Task: estimate the r²SCAN result for an O vacancy with added F near the interface of SiO2 on the polar faces of GaN (1.2 Å into the amorphous SiO2 from interface 1, the Ga face, (0001), of GaN against SiO2) (remark: one site in one model; not checked against measurements).
Answer: binding energy (positive if bound) relative to interstitial F 4.2 Å into the amorphous SiO2 (Fermi level at the VBM of GaN) 2.96 eV, binding energy (positive if bound) relative to interstitial F 4.2 Å into the amorphous SiO2 (Fermi level at mid-gap of GaN) 2.96 eV and binding energy (positive if bound) relative to interstitial F 4.2 Å into the amorphous SiO2 (Fermi level at the CBM of GaN) 1.57 eV